First-principles data

| formula | system | functional | remark | ionization energy [eV] |
|---|---|---|---|---|
| As4S3Te3 | 2D sheet | PBEsol | doubtful | 5.88 |